formula; case; theory; remark; result
gaseous TaOI; name: iodooxotantalum; G0W0@ωB97X-D3(BJ)//ωB97X-D3(BJ); "not checked against measurements; a ground state's spin is unsure"; "EB of occupied level 7 (numbered from the HOMO, degenerate levels grouped) 12.5 eV; EB of occupied level 8 (numbered from the HOMO, degenerate levels grouped) 12.7 eV; EB of occupied level 9 (numbered from the HOMO, degenerate levels grouped) 20.9 eV; EB of occupied level 10 (numbered from the HOMO, degenerate levels grouped) 27.6 eV"
gaseous WCl5(OSiMe3); name: pentachloro(trimethylsiloxo)tungsten; G0W0@ωB97X-D3(BJ)//ωB97X-D3(BJ); not checked against measurements; "EB of occupied level 7 (numbered from the HOMO, degenerate levels grouped) 13.9 eV; EB of occupied level 8 (numbered from the HOMO, degenerate levels grouped) 14.3 eV; EB of occupied level 9 (numbered from the HOMO, degenerate levels grouped) 14.5 eV; EB of occupied level 10 (numbered from the HOMO, degenerate levels grouped) 14.6 eV; EB of occupied level 11 (numbered from the HOMO, degenerate levels grouped) 14.8 eV; EB of occupied level 12 (numbered from the HOMO, degenerate levels grouped) 14.9 eV"
gaseous Hf(OMe)4(thf); name: tetramethoxo(tetrahydrofuran)hafnium; G0W0@ωB97X-D3(BJ)//ωB97X-D3(BJ); not checked against measurements; "EB of occupied level 7 (numbered from the HOMO, degenerate levels grouped) 12.5 eV; EB of occupied level 8 (numbered from the HOMO, degenerate levels grouped) 12.8 eV; EB of occupied level 9 (numbered from the HOMO, degenerate levels grouped) 13.0 eV; EB of occupied level 10 (numbered from the HOMO, degenerate levels grouped) 14.3 eV; EB of occupied level 11 (numbered from the HOMO, degenerate levels grouped) 14.4 eV; EB of occupied level 12 (numbered from the HOMO, degenerate levels grouped) 14.5 eV"
gaseous BMe(NEtMe); name: (ethylmethylamido)(methyl)boron; G0W0@ωB97X-D3(BJ)//ωB97X-D3(BJ); not checked against measurements; "EB of occupied level 7 (numbered from the HOMO, degenerate levels grouped) 14.0 eV; EB of occupied level 8 (numbered from the HOMO, degenerate levels grouped) 14.3 eV; EB of occupied level 9 (numbered from the HOMO, degenerate levels grouped) 14.9 eV; EB of occupied level 10 (numbered from the HOMO, degenerate levels grouped) 15.3 eV; EB of occupied level 11 (numbered from the HOMO, degenerate levels grouped) 16.1 eV; EB of occupied level 12 (numbered from the HOMO, degenerate levels grouped) 17.2 eV"
gaseous CoCp(CO)(OH2); name: aqua(carbonyl)(cyclopentadienyl)cobalt; G0W0@ωB97X-D3(BJ)//ωB97X-D3(BJ); "not checked against measurements; a ground state's spin is unsure"; "EB of occupied level 7 (numbered from the HOMO, degenerate levels grouped) 8.5 eV; EB of occupied level 8 (numbered from the HOMO, degenerate levels grouped) 8.6 eV; EB of occupied level 9 (numbered from the HOMO, degenerate levels grouped) 9.0 eV; EB of occupied level 10 (numbered from the HOMO, degenerate levels grouped) 9.9 eV; EB of occupied level 11 (numbered from the HOMO, degenerate levels grouped) 10.1 eV; EB of occupied level 12 (numbered from the HOMO, degenerate levels grouped) 12.7 eV"
gaseous MoCp2H; name: bis(cyclopentadienyl)hydridomolybdenum; G0W0@ωB97X-D3(BJ)//ωB97X-D3(BJ); not checked against measurements; "EB of occupied level 7 (numbered from the HOMO, degenerate levels grouped) 9.7 eV; EB of occupied level 8 (numbered from the HOMO, degenerate levels grouped) 9.8 eV; EB of occupied level 9 (numbered from the HOMO, degenerate levels grouped) 12.3 eV; EB of occupied level 10 (numbered from the HOMO, degenerate levels grouped) 13.1 eV; EB of occupied level 11 (numbered from the HOMO, degenerate levels grouped) 13.7 eV; EB of occupied level 12 (numbered from the HOMO, degenerate levels grouped) 13.8 eV"
gaseous CH2I; name: iodomethyl radical; G0W0@ωB97X-D3(BJ)//ωB97X-D3(BJ); not checked against measurements; "EB of occupied level 7 (numbered from the HOMO, degenerate levels grouped) 15.6 eV; EB of occupied level 8 (numbered from the HOMO, degenerate levels grouped) 16.0 eV; EB of occupied level 9 (numbered from the HOMO, degenerate levels grouped) 19.9 eV; EB of occupied level 10 (numbered from the HOMO, degenerate levels grouped) 20.5 eV; EB of occupied level 11 (numbered from the HOMO, degenerate levels grouped) 23.3 eV; EB of occupied level 12 (numbered from the HOMO, degenerate levels grouped) 23.9 eV"
gaseous YH(tBu)2; name: bis(tert-butyl)hydridoyttrium; G0W0@ωB97X-D3(BJ)//ωB97X-D3(BJ); not checked against measurements; "EB of occupied level 7 (numbered from the HOMO, degenerate levels grouped) 15.0 eV; EB of occupied level 8 (numbered from the HOMO, degenerate levels grouped) 15.4 eV; EB of occupied level 9 (numbered from the HOMO, degenerate levels grouped) 17.8 eV; EB of occupied level 10 (numbered from the HOMO, degenerate levels grouped) 22.1 eV; EB of occupied level 11 (numbered from the HOMO, degenerate levels grouped) 22.5 eV; EB of occupied level 12 (numbered from the HOMO, degenerate levels grouped) 24.9 eV"
gaseous CH3CF=CH2; name: 2-fluoropropene; G0W0@ωB97X-D3(BJ)//ωB97X-D3(BJ); -; "EB of occupied level 7 (numbered from the HOMO, degenerate levels grouped) 17.0 eV; EB of occupied level 8 (numbered from the HOMO, degenerate levels grouped) 17.1 eV; EB of occupied level 9 (numbered from the HOMO, degenerate levels grouped) 19.8 eV"
gaseous RuCl2(CO)4; name: tetracarbonyldichlororuthenium; G0W0@ωB97X-D3(BJ)//ωB97X-D3(BJ); not checked against measurements; "EB of occupied level 7 (numbered from the HOMO, degenerate levels grouped) 11.8 eV; EB of occupied level 8 (numbered from the HOMO, degenerate levels grouped) 12.0 eV; EB of occupied level 9 (numbered from the HOMO, degenerate levels grouped) 12.2 eV; EB of occupied level 10 (numbered from the HOMO, degenerate levels grouped) 15.8 eV; EB of occupied level 11 (numbered from the HOMO, degenerate levels grouped) 17.2 eV; EB of occupied level 12 (numbered from the HOMO, degenerate levels grouped) 17.6 eV"
gaseous PtOCl; name: chlorooxoplatinum; G0W0@ωB97X-D3(BJ)//ωB97X-D3(BJ); "not checked against measurements; a ground state's spin is unsure; spin-contaminated"; "EB of occupied level 7 (numbered from the HOMO, degenerate levels grouped) 12.6 eV; EB of occupied level 8 (numbered from the HOMO, degenerate levels grouped) 12.8 eV; EB of occupied level 9 (numbered from the HOMO, degenerate levels grouped) 12.9 eV; EB of occupied level 10 (numbered from the HOMO, degenerate levels grouped) 13.1 eV; EB of occupied level 11 (numbered from the HOMO, degenerate levels grouped) 13.3 eV; EB of occupied level 12 (numbered from the HOMO, degenerate levels grouped) 13.6 eV"
gaseous Rh(allyl)(CO); name: (allyl)(carbonyl)rhodium; G0W0@ωB97X-D3(BJ)//ωB97X-D3(BJ); not checked against measurements; "EB of occupied level 7 (numbered from the HOMO, degenerate levels grouped) 13.4 eV; EB of occupied level 8 (numbered from the HOMO, degenerate levels grouped) 13.8 eV; EB of occupied level 9 (numbered from the HOMO, degenerate levels grouped) 15.0 eV; EB of occupied level 10 (numbered from the HOMO, degenerate levels grouped) 15.2 eV; EB of occupied level 11 (numbered from the HOMO, degenerate levels grouped) 16.6 eV; EB of occupied level 12 (numbered from the HOMO, degenerate levels grouped) 18.4 eV"
gaseous SiMe2F; name: fluorodimethylsilicon; G0W0@ωB97X-D3(BJ)//ωB97X-D3(BJ); not checked against measurements; "EB of occupied level 7 (numbered from the HOMO, degenerate levels grouped) 14.4 eV; EB of occupied level 8 (numbered from the HOMO, degenerate levels grouped) 14.6 eV; EB of occupied level 9 (numbered from the HOMO, degenerate levels grouped) 14.9 eV; EB of occupied level 10 (numbered from the HOMO, degenerate levels grouped) 15.1 eV; EB of occupied level 11 (numbered from the HOMO, degenerate levels grouped) 15.4 eV; EB of occupied level 12 (numbered from the HOMO, degenerate levels grouped) 15.6 eV"
gaseous Ti(NMe2)3(O2CH); name: tris(dimethylamido)(formato)titanium; G0W0@ωB97X-D3(BJ)//ωB97X-D3(BJ); not checked against measurements; "EB of occupied level 7 (numbered from the HOMO, degenerate levels grouped) 12.8 eV; EB of occupied level 8 (numbered from the HOMO, degenerate levels grouped) 13.2 eV; EB of occupied level 9 (numbered from the HOMO, degenerate levels grouped) 13.6 eV; EB of occupied level 10 (numbered from the HOMO, degenerate levels grouped) 13.9 eV; EB of occupied level 11 (numbered from the HOMO, degenerate levels grouped) 14.7 eV; EB of occupied level 12 (numbered from the HOMO, degenerate levels grouped) 15.1 eV"
gaseous PH2(tBu); name: (tert-butyl)phosphine; G0W0@ωB97X-D3(BJ)//ωB97X-D3(BJ); -; "EB of occupied level 7 (numbered from the HOMO, degenerate levels grouped) 15.3 eV; EB of occupied level 8 (numbered from the HOMO, degenerate levels grouped) 15.6 eV; EB of occupied level 9 (numbered from the HOMO, degenerate levels grouped) 17.9 eV"
gaseous Fe(NO)2; name: dinitrosyliron; G0W0@ωB97X-D3(BJ)//ωB97X-D3(BJ); "not checked against measurements; spin-contaminated"; "EB of occupied level 7 (numbered from the HOMO, degenerate levels grouped) 12.0 eV; EB of occupied level 8 (numbered from the HOMO, degenerate levels grouped) 14.7 eV; EB of occupied level 9 (numbered from the HOMO, degenerate levels grouped) 15.0 eV; EB of occupied level 10 (numbered from the HOMO, degenerate levels grouped) 15.9 eV; EB of occupied level 11 (numbered from the HOMO, degenerate levels grouped) 16.6 eV; EB of occupied level 12 (numbered from the HOMO, degenerate levels grouped) 16.9 eV"
gaseous TaCl5(SMe2); name: pentachloro(dimethyl sulfide)tantalum; G0W0@ωB97X-D3(BJ)//ωB97X-D3(BJ); not checked against measurements; "EB of occupied level 7 (numbered from the HOMO, degenerate levels grouped) 13.4 eV; EB of occupied level 8 (numbered from the HOMO, degenerate levels grouped) 13.9 eV; EB of occupied level 9 (numbered from the HOMO, degenerate levels grouped) 13.9 eV; EB of occupied level 10 (numbered from the HOMO, degenerate levels grouped) 14.5 eV; EB of occupied level 11 (numbered from the HOMO, degenerate levels grouped) 15.3 eV; EB of occupied level 12 (numbered from the HOMO, degenerate levels grouped) 15.7 eV"
gaseous Zn(OEt); name: ethoxozinc; G0W0@ωB97X-D3(BJ)//ωB97X-D3(BJ); not checked against measurements; "EB of occupied level 7 (numbered from the HOMO, degenerate levels grouped) 15.0 eV; EB of occupied level 8 (numbered from the HOMO, degenerate levels grouped) 15.8 eV; EB of occupied level 9 (numbered from the HOMO, degenerate levels grouped) 17.3 eV; EB of occupied level 10 (numbered from the HOMO, degenerate levels grouped) 17.3 eV; EB of occupied level 11 (numbered from the HOMO, degenerate levels grouped) 20.1 eV; EB of occupied level 12 (numbered from the HOMO, degenerate levels grouped) 23.7 eV"
gaseous 1,2,4,5-C6H2F4; name: 1,2,4,5-tetrafluorobenzene; G0W0@ωB97X-D3(BJ)//ωB97X-D3(BJ); -; "EB of occupied level 7 (numbered from the HOMO, degenerate levels grouped) 15.9 eV; EB of occupied level 8 (numbered from the HOMO, degenerate levels grouped) 16.3 eV; EB of occupied level 9 (numbered from the HOMO, degenerate levels grouped) 16.6 eV; EB of occupied level 10 (numbered from the HOMO, degenerate levels grouped) 16.8 eV; EB of occupied level 11 (numbered from the HOMO, degenerate levels grouped) 17.3 eV; EB of occupied level 12 (numbered from the HOMO, degenerate levels grouped) 17.5 eV"
gaseous HfBr(NMe2); name: bromo(dimethylamido)hafnium; G0W0@ωB97X-D3(BJ)//ωB97X-D3(BJ); "not checked against measurements; the spin-orbit correction may lower a closed shell slightly too much"; "EB of occupied level 7 (numbered from the HOMO, degenerate levels grouped) 13.7 eV; EB of occupied level 8 (numbered from the HOMO, degenerate levels grouped) 14.5 eV; EB of occupied level 9 (numbered from the HOMO, degenerate levels grouped) 15.7 eV; EB of occupied level 10 (numbered from the HOMO, degenerate levels grouped) 16.2 eV; EB of occupied level 11 (numbered from the HOMO, degenerate levels grouped) 20.5 eV; EB of occupied level 12 (numbered from the HOMO, degenerate levels grouped) 23.1 eV"
gaseous SiH(vinyl); name: hydrido(vinyl)silicon; G0W0@ωB97X-D3(BJ)//ωB97X-D3(BJ); -; EB of occupied level 7 (numbered from the HOMO, degenerate levels grouped) 19.5 eV
gaseous AlCl(OtBu); name: (tert-butoxo)chloroaluminium; G0W0@ωB97X-D3(BJ)//ωB97X-D3(BJ); not checked against measurements; "EB of occupied level 7 (numbered from the HOMO, degenerate levels grouped) 13.3 eV; EB of occupied level 8 (numbered from the HOMO, degenerate levels grouped) 13.5 eV; EB of occupied level 9 (numbered from the HOMO, degenerate levels grouped) 14.0 eV; EB of occupied level 10 (numbered from the HOMO, degenerate levels grouped) 14.3 eV; EB of occupied level 11 (numbered from the HOMO, degenerate levels grouped) 14.5 eV; EB of occupied level 12 (numbered from the HOMO, degenerate levels grouped) 15.6 eV"